VZn2CdGa3 [C2/m] | r2SCAN meta-GGA | bulk modulus K 98 GPa
CaFeGaO4 [Cmcm], neutral Li interstitial, 28-atom cell | DFT (PBEsol) (remark: doubtful) | net spin magnetisation per cell 0.075 μ_B | maximum spin magnetic moment on a single atom 3.569 μ_B
Ir2Rh3 [P-1], neutral Rh vacancy defect (site 1 of 3), 30-atom cell, Rh-rich | HSE06 hybrid DFT (remark: doubtful: it includes the strain energy of another functional's geometry) | formation energy 2.2 eV
V3W3N4 [P4mm] | HSE06 hybrid DFT (remark: doubtful: it includes the strain energy of another functional's geometry) | E_form -0.6 eV atom⁻¹
YAgCu [I4mm], (110) surface, 7.5 Å film | DFT (PBEsol) | E_vac − EF 3.5 eV
Nb3MoN4 [P-6m2], neutral Mo antisite on the Nb site (site 2 of 2), 32-atom cell, from the pure elements | MS2 (remark: doubtful: it includes the strain energy of another functional's geometry) | formation energy 2.0 eV
Ca3Ga5 [P2_1/m], neutral Ca vacancy defect (next to 6 Ca and 9 Ga), 32-atom cell | r2SCAN meta-GGA | density of states within about 0.4 eV of the Fermi energy 0.326 states/eV per atom
CuSbF6 [Fm-3m], P substituting for Sb, 1 in 4 | PBEsol+DMFT | highest long-lived on-site d-electron moment in the paramagnetic (PM) phase 0.930 μ_B | maximum short-time (τ = 0) d-shell moment 0.997 μ_B
Li2BeSiTe4 [I-4], Zn on the Li site (site 1 of 2), 1 in 8 | r2SCAN meta-GGA | energy of substitution 2.3 eV
Au5Sn [R32], Mo on the Sn site, 1 in 4 | DFT (PBEsol) | energy of substitution 1.8 eV
AuAlS2 [C2/c] | DFT (PBEsol) | isotropic aggregate VS 2.420 km/s | θD from the mean sound velocity 304.0 K
SrSnSeS [Cm] | GLLB-SC | calculated Eg 0.8 eV